First-principles data

Task: estimate the PBEsol on HSE06 geometries result for La on Al's site next to La on Al's site in α-Al2O3 (space group R-3c) (charge -1, spin 1/2, about C1 symmetry, nucleus: Al with 6 O at 1.81 to 1.99 Å, 3.86 Å from the atom with the most spin) (remark: the isotropic part lacks core polarization).
Answer: isotropic ²⁷Al hyperfine coupling a 78.3 MHz and axial ²⁷Al hyperfine coupling b (A∥ = a + 2b) 1.10 MHz